[r2SCAN+rVV10] Zr2Te3 [R-3]: bulk modulus = 58 GPa
[DFT-r2SCAN] CoNi [I4_1/amd]: bulk modulus = 222 GPa
[r2SCAN+rVV10] Ba2Nb5O9 [P4/mmm]: bulk modulus = 200 GPa
[DFT-r2SCAN] Pd7Ge [Fm-3m]: bulk modulus = 182 GPa